{"compound": "FeCrF6", "space_group": "No. 148", "method": "PBEsol+U", "remark": "not the ground state", "maximum local spin moment [μB]": 4.516}
{"compound": "Sc2MgGeO6", "space_group": "No. 164", "system": "(0001)-plane biaxial strain: -0.8%", "method": "PBEsol", "remark": "without LO-TO splitting", "maximum zone-center phonon frequency (no LO-TO splitting) [cm-1]": 777}
{"compound": "CdZnSi2As4", "space_group": "No. 82", "method": "r2SCAN", "theoretical bandgap energy [eV]": 1.30}
{"compound": "AlInY2S6", "space_group": "No. 146", "method": "optB88-vdW", "harmonic average of the effective mass of holes over crystal directions [m₀]": 0.501}
{"compound": "ZnAgCuSiTe4", "space_group": "No. 82", "method": "B3PW91", "theoretical bandgap energy [eV]": 1.25}
{"compound": "GaMn2Si", "space_group": "No. 71", "method": "MACE-MPA-0 (machine-learned potential)", "highest zone-center phonon frequency of the computed cell [cm-1]": 276.7}
{"compound": "SrPbSO6", "space_group": "P312", "method": "HSE06", "conduction-band effective mass [m₀]": 0.46}
{"compound": "Pb2SiGe2", "space_group": "Cm", "method": "HSE06", "E_form [eV atom⁻¹]": 0.27}